| Formula | Symmetry | System | Method | Result |
|---|---|---|---|---|
| CuAu-ordered AlInAs2 | - | substitutional Ga impurity at the In site, substitution level 1/8 | PBE0 | theoretical widest gap near the Fermi level 2.456 eV; theoretical gap between filled and empty levels 2.456 eV |
| RbNa3Li4O4 | Pm, #6 | - | PBEsol | static permittivity 11 |